Calculated properties

| formula | space group | case | method | remark | electron band mass [m_e] |
|---|---|---|---|---|---|
| In5AlP4As2 | Cm | under biaxial strain of +1% in the (001) plane | PBE+D3(BJ) | - | 0.04 |
| InGaN2 | Cm | - | GGA-PBEsol | - | 0.06 |
| LaAlGa2O6 | R3 | - | r²SCAN | - | 0.34 |
| Hf2TiS6 | C2/m | -1% biaxial strain in the (001) plane | r2SCAN+D3(BJ) | doubtful | 0.67 |